Simulation summary

Ir4SiGe3 (Cm) was studied in PBEsol, where its formation enthalpy equals -0.34 eV atom⁻¹.